First-principles data

| Formula | Space group | Theory | Remark | Enthalpy of formation [eV/atom] | measured |
|---|---|---|---|---|---|
| In4Al2N4AsP | Cm | r2SCAN meta-GGA | - | -0.4 | - |
| InB4P5 | Cm, no. 8 | DFT (PBE) | - | -0.2 | - |
| Ta2N2PBr | Pc, no. 7 | DFT (PBE) | - | -0.6 | - |
| CoTiSi4 | Amm2, no. 38 | SevenNet-l3i5 (machine-learned potential) | - | -0.4 | - |
| GaIn3Te4 | P3m1, no. 156 | PET-OMat-S+D3(BJ) (machine-learned potential) | - | -0.3 | - |
| AlBP2 | P-3m1, no. 164 | DFT-LDA | - | 0.0 | - |
| ReWS3Se | P3m1, no. 156 | DFT-LDA | doubtful: it includes the strain energy of another functional's geometry | -0.7 | - |
| Ta2Al3N3O4 | I-4m2, no. 119 | DFT (PBE) | doubtful: it includes the strain energy of another functional's geometry | -1.4 | - |
| TaZrCN | R3m, no. 160 | DFT-LDA | - | -1.5 | - |
| Co5RuTaTi | Pmm2, no. 25 | DFT (PBEsol) | - | -0.3 | - |
| ZnBeSeTe | P3m1, no. 156 | DFT (PBE) | - | -0.5 | - |
| TaSi3C2Ge2 | P3m1, no. 156 | MACE-MPA-0 (machine-learned potential) | doubtful: it includes the strain energy of another functional's geometry | 0.1 | - |
| VSi | Cmmm, no. 65 | MACE-MPA-0 (machine-learned potential) | - | -0.3 | - |
| Ru2LaNaO6 | Amm2, no. 38 | DFT (PBE) | - | -1.7 | - |
| Zr2SiGe | Pmmm, no. 47 | DFT (PBEsol) | - | -0.7 | - |
| gamma-In2Se3 | - | PET-OMAD-S (machine-learned potential) | - | -0.5 | In2Se3 (α): formation enthalpy -344 kJ/mol (298.15 K, combustion calorimetry) |
| CsKCr4O9 | C2/m | PBE+U | - | -2.0 | - |
| Sn2Ni2CuAg3 | Amm2, no. 38 | PET-OMat-S (machine-learned potential) | - | 0.1 | - |
| Sn2CdMgS4 | Amm2, no. 38 | MACE-MPA-0 (machine-learned potential) | - | -0.6 | - |
| phenacite-type Ge3N4 | - | PBE+D3 | doubtful: it includes the strain energy of another functional's geometry | -0.1 | Ge3N4 (phase not stated): formation enthalpy -61.9 kJ/mol, or -0.0917 eV/atom (298 K) |
| Mn2NF | R-3m, no. 166 | DFT (PBEsol) | not the ground state; doubtful | -0.8 | - |
| TiHfCN | R3m, no. 160 | r2SCAN meta-GGA | - | -1.6 | - |
| BiNiCu2 | Fm-3m, no. 225 | DFT (PBEsol) | - | 0.3 | - |
| HfGePbO6 | P2, no. 3 | DFT (PBEsol) | - | -1.8 | - |
| NbPt2Se6 | C2/m | DFT-LDA | doubtful: it includes the strain energy of another functional's geometry | -0.4 | - |
| Sr2TiNbO6 | P4/mmm | BLYP | - | -3.3 | - |
| Li2TiMoO6 | R3 | DFT (PBEsol) | - | -2.4 | - |
| WTiO5 | I4mm, no. 107 | DFT-LDA | - | -2.7 | - |
| SiC | P3m1, no. 156 | rev-vdW-DF2 | - | 0.5 | SiC (3C, F-43m): formation enthalpy -62.7 kJ/mol, or -0.325 eV/atom (298 K) |
| In6Se7 | P2_1/m, no. 11 | DFT (PBEsol) | - | -0.5 | - |
| Nb2Ti3MoN6 | P4/mmm, no. 123 | DFT (PBEsol) | - | -1.4 | - |
| Co12TaTi3 | R-3m, no. 166 | DFT (PBE) | doubtful: it includes the strain energy of another functional's geometry | -0.2 | - |